Formula	Space group	Functional	Result
orthorhombic cesium scandium uranium sulfide CsScUS₅	Cmcm, #63	r2SCAN+rVV10	B/G 2.15; P-wave velocity VP 3.68 km s⁻¹; shear sound velocity 1.97 km s⁻¹; mean sound speed 2.20 km s⁻¹; Debye characteristic temperature 222 K; κ_min 0.49 W/(m K)
tetragonal zirconium indium silicide Zr₄InSi	P4/mcc, #124	r²SCAN	NN In–In separation 2.77 angstrom; NN Si–Si separation 2.77 angstrom; NN Zr–Si separation 2.82 angstrom
tetragonal intermetallic Sr₂IrCu₃Ga₄	P4̄m2, #115	r²SCAN	ρλ along the worst axis 34.4 ×10⁻¹⁶ Ω m²
Eu2(SO4)3	R-3c	r²SCAN	europium site moment 5.94 μ_B
orthorhombic La₄AsSe₃	Cmmm, #65	r2SCAN+rVV10	reflection dip wavelength λ_dip 640 nm; reflectance at the dip minimum 9 %
NaSrBi	P-62m	r2SCAN+rVV10	cell volume per atom 33 A^3/atom
monoclinic TlCuSbTe₃	P2₁/m, #11	r2SCAN+rVV10	calculated band gap with SOC 0.00 eV
monoclinic rubidium sodium indium iodide RbNaInI₃	P2₁/m, #11	r2SCAN+rVV10	rubidium electric field gradient (Vzz) 1.61 ×10²¹ V/m²; asymmetry parameter of the electric field gradient at Rb 0.44; magnitude of the Rb quadrupole coupling constant 5.21 MHz; highest zero-field quadrupole resonance frequency of the Rb nuclei 2.69 MHz; sodium electric field gradient (Vzz) -0.31 ×10²¹ V/m²; asymmetry parameter of the electric field gradient at Na 0.49
rhombohedral intermetallic CaMg₄Zn₂	R3̄m, #166	r²SCAN	formation enthalpy -0.1 eV atom⁻¹
stibivanite (VSb₂O₅)	C2/c, #15	HSE	calculated Eg^dir 3.64 eV; calculated band gap with SOC 3.54 eV
hexagonal TiNbCP	P6₃mc, #186	r²SCAN	K0 216 GPa
monoclinic aluminum titanium chloride Al₂TiCl₈	C2/c, #15	r2SCAN+U+rVV10	me* 39.00 m_e